Calculated properties

Q³ α-cristobalite SiO$_{2}$(101) surface (4.9 SiOH nm⁻²), band of the rock of CH3 bonded to C (mixed with the C-C stretch of CH3 bonded to C; symmetric N-C stretch of CH2 bonded to C and N; the 3rd highest in wavenumber of 7 such; one mode per cell) at the reacting site after the step O-H* + Hf(NEt2)4 → O-Hf(NEt2)3* + HNEt2, simulation cell of 1.6 nm² | PBEsol (remark: such values missed their lab check in r2SCAN+rVV10; the product may have lower forms) | harmonic vibrational frequency: 871 cm^-1